Task: estimate the r2SCAN meta-GGA result for tetragonal Bi3GaHf2 [P-4m2, no. 115] ((001) in-plane biaxial strain of -4.5%) (remark: doubtful; without LO-TO splitting).
Answer: highest phonon wavenumber at q = 0 (without LO–TO splitting) 212 cm^-1

Task: estimate the SevenNet-l3i5 (machine-learned potential) result for rutile vanadium dioxide (at 10 gigapascals) (remark: without LO-TO splitting).
Answer: highest phonon wavenumber at q = 0 (without LO–TO splitting) 747 cm^-1
Measurements on VO2 (low-temperature phase, P21/c) at ambient pressure find a highest zone-centre phonon of 710 cm⁻¹ (infrared-active, E perpendicular to a_m, infrared spectroscopy).

Q: What does HSE06 hybrid DFT give for orthorhombic Pt2YLa [Amm2, no. 38] ((001)-plane biaxial strain: +1.6%, cell clamped out of plane) (remark: without LO-TO splitting)?
A: The highest phonon wavenumber at q = 0 (without LO–TO splitting) is 146 cm^-1.

Task: estimate the optB88-vdW result for L10 CuAu [P4/mmm, no. 123] (remark: without LO-TO splitting).
Answer: highest phonon wavenumber at q = 0 (without LO–TO splitting) 189 cm^-1

Task: estimate the DFT (PBEsol) result for orthorhombic NiRhWV [Pmmm, no. 47] (fixed VWRhPt cell) (remark: without LO-TO splitting).
Answer: highest phonon wavenumber at q = 0 (without LO–TO splitting) 225 cm^-1

Q: What does r2SCAN+D3(BJ) give for orthorhombic rubidium hydrosulfide [Cmcm, no. 63] (remark: without LO-TO splitting)?
A: The highest phonon wavenumber at q = 0 (without LO–TO splitting) is 2636 cm^-1.

Q: What does r2SCAN meta-GGA give for tetragonal LaBaS2F [P4/nmm, no. 129] ((100) in-plane biaxial strain of +0.5%) (remark: without LO-TO splitting)?
A: The highest phonon wavenumber at q = 0 (without LO–TO splitting) is 368 cm^-1.

Q: What does r2SCAN meta-GGA give for orthorhombic gallium(III) telluride [Imm2, no. 44] (remark: without LO-TO splitting)?
A: The highest phonon wavenumber at q = 0 (without LO–TO splitting) is 228 cm^-1.